First-principles data

Ac2PH2Cl in P-3m1
functional: DFT-r2SCAN
mean Bader charge on actinium atoms: 1.98 e
mean Bader charge on phosphorus atoms: -1.77 e
mean Bader charge on hydrogen atoms: -0.68 e
mean Bader charge on chlorine atoms: -0.83 e

orthorhombic SrPd3Si2 in Imma
functional: DFT-r2SCAN
mean Bader charge on strontium atoms: 1.40 e
mean Bader charge on palladium atoms: -0.69 e
mean Bader charge on silicon atoms: 0.34 e

monoclinic Zr2Pd4Au3 in C2/m
functional: DFT-r2SCAN
mean Bader charge on zirconium atoms: 1.83 e
mean Bader charge on palladium atoms: -0.45 e
mean Bader charge on gold atoms: -0.62 e

monoclinic C14H16CuN2O6 in P21/c
functional: r²SCAN+rVV10
mean Bader charge on nitrogen atoms: -1.32 e
mean Bader charge on hydrogen atoms: 0.22 e
mean Bader charge on copper atoms: 1.22 e
mean Bader charge on carbon atoms: 0.39 e
mean Bader charge on oxygen atoms: -1.26 e

rhombohedral Pu7SeBr12 in R-3
functional: r²SCAN+U
mean Bader charge on plutonium atoms: 1.49 e
mean Bader charge on selenium atoms: -1.52 e
mean Bader charge on bromine atoms: -0.75 e

triclinic Na2Ni(CN)4·3H2O in P-1
functional: r²SCAN+rVV10
mean Bader charge on sodium atoms: 0.89 e
mean Bader charge on nickel atoms: 0.77 e
mean Bader charge on carbon atoms: 0.86 e
mean Bader charge on oxygen atoms: -1.24 e
mean Bader charge on nitrogen atoms: -1.48 e
mean Bader charge on hydrogen atoms: 0.61 e

monoclinic PbNiSi2O6 in C2/c
functional: r²SCAN+U
mean Bader charge on lead atoms: 1.48 e
mean Bader charge on nickel atoms: 1.40 e
mean Bader charge on silicon atoms: 3.32 e
mean Bader charge on oxygen atoms: -1.59 e

tetragonal AgCNH2S2 in I-42d
functional: DFT-r2SCAN
mean Bader charge on silver atoms: 0.46 e
mean Bader charge on carbon atoms: 0.27 e
mean Bader charge on nitrogen atoms: -1.29 e
mean Bader charge on hydrogen atoms: 0.47 e
mean Bader charge on sulfur atoms: -0.18 e

monoclinic Zr2Au6Al in C2/m
functional: DFT-r2SCAN
mean Bader charge on zirconium atoms: 1.83 e
mean Bader charge on gold atoms: -0.87 e
mean Bader charge on aluminum atoms: 1.57 e

triclinic YCuSe2 in P1
functional: DFT-r2SCAN
mean Bader charge on yttrium atoms: 1.95 e
mean Bader charge on copper atoms: 0.36 e
mean Bader charge on selenium atoms: -1.15 e

tetragonal Y9Mg5Ni4 in P4/mmm
functional: DFT-r2SCAN
mean Bader charge on yttrium atoms: 1.24 e
mean Bader charge on magnesium atoms: -0.30 e
mean Bader charge on nickel atoms: -2.42 e

EuBi2O4Br in P4/mmm
functional: DFT-r2SCAN
mean Bader charge on europium atoms: 2.12 e
mean Bader charge on bismuth atoms: 1.87 e
mean Bader charge on oxygen atoms: -1.28 e
mean Bader charge on bromine atoms: -0.72 e

triclinic CoTi(PO4)2 in P1
functional: r²SCAN+U
mean Bader charge on cobalt atoms: 1.52 e
mean Bader charge on titanium atoms: 2.48 e
mean Bader charge on phosphorus atoms: 3.90 e
mean Bader charge on oxygen atoms: -1.48 e

cubic Nb3Cu3C in Fd-3m
functional: DFT-r2SCAN
mean Bader charge on niobium atoms: 1.12 e
mean Bader charge on copper atoms: -0.46 e
mean Bader charge on carbon atoms: -1.98 e

monoclinic ZrV2Ni4As4 in Pm
functional: DFT-r2SCAN
mean Bader charge on zirconium atoms: 1.66 e
mean Bader charge on vanadium atoms: 1.13 e
mean Bader charge on nickel atoms: -0.17 e
mean Bader charge on arsenic atoms: -0.81 e

orthorhombic Mn3VO6 in Cmc21
functional: r²SCAN+U
mean Bader charge on manganese atoms: 1.65 e
mean Bader charge on vanadium atoms: 2.24 e
mean Bader charge on oxygen atoms: -1.20 e

LaCuAl in C2/m
functional: DFT-r2SCAN
mean Bader charge on lanthanum atoms: 1.23 e
mean Bader charge on copper atoms: -1.40 e
mean Bader charge on aluminum atoms: 0.16 e

Ba3Ag4Ga4 in Immm
functional: DFT-r2SCAN
mean Bader charge on barium atoms: 1.25 e
mean Bader charge on silver atoms: -0.71 e
mean Bader charge on gallium atoms: -0.23 e

monoclinic Ac2BiScS6 in P21/c
functional: r²SCAN+rVV10
mean Bader charge on bismuth atoms: 1.40 e
mean Bader charge on scandium atoms: 1.87 e
mean Bader charge on actinium atoms: 2.12 e
mean Bader charge on sulfur atoms: -1.25 e

tetragonal Pt5GaSn in P4/mmm
functional: DFT-r2SCAN
mean Bader charge on platinum atoms: -0.43 e
mean Bader charge on gallium atoms: 0.88 e
mean Bader charge on tin atoms: 1.29 e

CeCd2MnO6 in P21/c
functional: r²SCAN+U
mean Bader charge on cerium atoms: 2.36 e
mean Bader charge on cadmium atoms: 1.30 e
mean Bader charge on manganese atoms: 2.04 e
mean Bader charge on oxygen atoms: -1.17 e

tetragonal MoFe3Ir12 in P4/mmm
functional: DFT-r2SCAN
mean Bader charge on molybdenum atoms: 1.26 e
mean Bader charge on iron atoms: 0.92 e
mean Bader charge on iridium atoms: -0.33 e

monoclinic LiV2O6H in C2/c
functional: DFT-r2SCAN
mean Bader charge on lithium atoms: 0.92 e
mean Bader charge on vanadium atoms: 2.30 e
mean Bader charge on oxygen atoms: -1.03 e
mean Bader charge on hydrogen atoms: 0.66 e

CaAuSi in P-6m2
functional: DFT-r2SCAN
mean Bader charge on calcium atoms: 1.46 e
mean Bader charge on gold atoms: -1.43 e
mean Bader charge on silicon atoms: -0.04 e

tetragonal Sc5TiZn4 in P4/mmm
functional: DFT-r2SCAN
mean Bader charge on scandium atoms: 1.36 e
mean Bader charge on titanium atoms: -0.88 e
mean Bader charge on zinc atoms: -1.48 e

tetragonal Y5GaS4 in I4/m
functional: DFT-r2SCAN
mean Bader charge on yttrium atoms: 1.74 e
mean Bader charge on gallium atoms: -2.13 e
mean Bader charge on sulfur atoms: -1.64 e

hexagonal BaSrGa4 in P6/mmm
functional: DFT-r2SCAN
mean Bader charge on barium atoms: 1.22 e
mean Bader charge on strontium atoms: 1.39 e
mean Bader charge on gallium atoms: -0.65 e

monoclinic magnesium molybdate in P2/c
functional: DFT-r2SCAN
mean Bader charge on magnesium atoms: 1.78 e
mean Bader charge on molybdenum atoms: 2.87 e
mean Bader charge on oxygen atoms: -1.16 e

tetragonal Sr2Cu6P5 in I4/mmm
functional: DFT-r2SCAN
mean Bader charge on strontium atoms: 1.38 e
mean Bader charge on copper atoms: 0.24 e
mean Bader charge on phosphorus atoms: -0.84 e

tetragonal Pt2AgAu in P4mm
functional: DFT-r2SCAN
mean Bader charge on platinum atoms: -0.08 e
mean Bader charge on silver atoms: 0.23 e
mean Bader charge on gold atoms: -0.07 e

Rb3IBrF in C2/m
functional: r²SCAN+rVV10
mean Bader charge on rubidium atoms: 0.84 e
mean Bader charge on iodine atoms: -0.81 e
mean Bader charge on bromine atoms: -0.84 e
mean Bader charge on fluorine atoms: -0.89 e

Sr2IrAl3 in P63/mmc
functional: DFT-r2SCAN
mean Bader charge on strontium atoms: 1.25 e
mean Bader charge on iridium atoms: -3.75 e
mean Bader charge on aluminum atoms: 0.42 e